Calculated properties

| Formula | Symmetry | Case | Method | Density of states within about 0.2 eV of the Fermi level [states/eV per atom] | Mean Fermi velocity [10⁵ m/s] | Energy relative to the unstrained cell [meV/atom] | Mean in-plane stress, positive in tension [GPa] |
|---|---|---|---|---|---|---|---|
| MgAg₂Cu | I4/mmm | +1.2% isotropic strain within the (110) plane | PBEsol | 0.295 | 12.02 | 2.044 | 1.796 |